r2SCAN+rVV10 run on Nb2 Ru1 Ta2 [I4/mmm], (110) facet, film 4.5 angstroms in thickness finished: γ_surf = 2.87 J m-2
HSE run on Rh3 Ti1 [P63/mmc], (10-11) facet, film 9.5 angstroms in thickness finished: density of states N(E) averaged over approximately E_F ± 0.2 eV = 0.569 states/eV per atom
PBEsol+U run on Mg4 O5 V1 [I4/m], (001) facet, film 8.5 angstroms in thickness (remark: not the ground state; doubtful: it includes the strain energy of another functional's geometry) finished: γ_surf = 1.04 J m-2
rMS-RPBEl run on C2 Ge1 Hf4 S1 [P-6m2] finished: density of states N(E) averaged over approximately E_F ± 0.4 eV = 0.286 states/eV per atom
r²SCAN run on Ag1 Cu1 Li2 O4 [Pmm2] finished: formation energy from the elements = -0.90 eV per atom
HSE run on Al3 As2 B1 P2 [Pmm2], neutral phosphorus on the boron site (P_B), 72-atom supercell, referenced to the pure elements (remark: doubtful: it includes the strain energy of another functional's geometry) finished: E_f = 0.63 eV
r²SCAN run on Ba4 Bi1 O1 P1 [I4mm], (100) facet, film 10.2 angstroms in thickness finished: ionization potential = 2.03 eV
r2SCAN+SOC run on Ti2Pd9Al [P4/mmm], Ga substituting for Al, 1 in 4 (remark: doubtful: it includes the strain energy of another functional's geometry) finished: ΔE_sub = 0.56 eV
HISS run on LaPd4Se2 [P42/mnm], Ba substituting for La, 1 in 4 finished: density of states N(E) averaged over approximately E_F ± 0.4 eV = 0.358 states/eV per atom
HISS run on cadmium diarsenide [Pna21], (100) facet, film 10.3 angstroms in thickness finished: CBM depth below vacuum = 3.24 eV
BEEF-vdW run on Au1 Cu1 Ni2 [P4mm], (110) facet, film 3.8 angstroms in thickness finished: vacuum work function = 5.20 eV
HSE run on SnGe3Si2N8 [R-3m], neutral Si vacancy, 56-atom cell finished: computed widest band gap in the vicinity of the Fermi level = 1.408 eV, computed highest occupied to lowest unoccupied eigenvalue gap = 0.000 eV, net spin magnetic moment per cell = 3.998 Bohr magnetons, maximum spin magnetic moment on a single atom = 0.533 Bohr magnetons
optPBE-vdW run on MgIr2 [P63/mmc] (remark: doubtful: it includes the strain energy of another functional's geometry) finished: formation energy from the elements = -0.30 eV per atom
r²SCAN run on YIrPtSi2 [P4/nmm], (100) surface, 6.1 Å film finished: average nearest-neighbor distance = 2.508 angstrom, slab thickness between the outermost nuclei = 4.324 angstrom, separation of the closest pair of atoms = 2.342 angstrom
r²SCAN run on Au1 Ir1 Mg4 Ru2 [C2/m] (remark: doubtful: the average over energy may be far from the value at the Fermi level itself, and can even change the other way) finished: density of states N(E) averaged over approximately E_F ± 0.4 eV = 0.878 states/eV per atom
SCAN+rVV10 run on C1 Cr1 N1 W1 [P3m1], (11-20) facet, film 7.0 angstroms in thickness finished: vacuum work function = 4.80 eV